PBEsol on r2SCAN geometries predicts that substitutional In on the Ta site in amorphous Cu₅₀Ta₅₀ (mean over sites) (remark: not checked against measurements; a learned potential made the glass; only 2 sites gave a value; sites were chosen for an easy hop of the host's atom) has a binding energy to a neighbouring Ta vacancy (positive if they attract) of 0.45 eV and a barrier to hop into a neighbouring Ta vacancy of 0.14 eV.

r2SCAN gives substitutional Sb on the Ta site in amorphous Ru₃₇Ta₃₇N₂₆ (mean over sites) (remark: not checked against measurements; a learned potential made the glass; some hops differ from the host atom's; only 2 sites gave a value; sites were chosen for an easy hop of the host's atom) a binding energy to a neighbouring Ta vacancy (positive if they attract) of 0.40 eV.

RPBE on r2SCAN geometries predicts that Zn on Ta's site in amorphous Ta75Si25 (mean over sites) (remark: not checked against measurements; a learned potential made the glass; sites were chosen for an easy hop of the host's atom) has a binding energy to a neighbouring Ta vacancy (positive if they attract) of 0.18 eV.